DFT results

amorphous SiO2 with 4.1 OH per nm², surface O atom (bonded to Si, and to Si of the adsorbate; 0.4 Å below the adsorbate-free surface's top heavy atom) beside the adsorbed product of the step O-H* + SiMe3(NC4H8) → O-SiMe2(NC4H8)* + CH4, coverage 0.69 per nm² by HSE06 ΔSCF on r²SCAN+rVV10 geometries (remark: its lab check passed, but had no case like this; one small patch, and a learned potential made the glass; the surface is metastable, as it has a lower form; the product may have lower forms) -> core-level O 1s binding energy (from the vacuum level of the adsorbate-free surface, calibrated to one measured line) 537.77 eV, core-level O 1s binding-energy shift (relative to the substrate's own line) -0.40 eV